First-principles data

Formula	System	Functional	Remark	Ionization potential [eV]
CrPCl	atomically thin sheet, two layers, turned 180°, P over P	r2SCAN+rVV10	doubtful	6.78
Ga2SeS	sheet, two layers, turned 180°, S over Ga	r2SCAN+rVV10	doubtful	5.78
MnBi2Te4	atomically thin sheet, two layers, turned 180°, Te over Bi	rSCAN	doubtful	4.85
PtSe2	atomically thin sheet, two layers, turned 180°, Se over a deeper Se	PBE+D3(BJ)	doubtful	4.91
CdInAlS4	sheet, two layers, parallel, S over a deeper S	r2SCAN+rVV10	doubtful	5.27
ordered In0.5Ga0.5O	atomically thin sheet, two layers, turned 180°, O over a hollow	PBE+D3(BJ)	doubtful	7.34
Bi2SeTe2	atomically thin sheet, two layers, parallel, Te over Bi	PBE	doubtful	5.77
CdCl2	atomically thin sheet, two layers, parallel, Cl over Cl	HSE06	-	8.94
InSbTe3	atomically thin sheet	PBEsol+D3(BJ)	doubtful	4.84
InS	atomically thin sheet, two layers, parallel, S over In	r2SCAN+D3(BJ)	-	6.36
PbCl2	atomically thin sheet, two layers, parallel, Cl over a deeper Cl	PBEsol	-	7.25
WS2	atomically thin sheet, two layers, parallel, S over S	r2SCAN+rVV10	-	5.71